- Ca2(PF6)2ClF (P-1), site: Ca2: PBEsol ΔSCF Stokes shift of Ce³⁺ 0.40 eV
- AgMo6S8 Chevrel phase: r²SCAN formation energy -0.75 eV/atom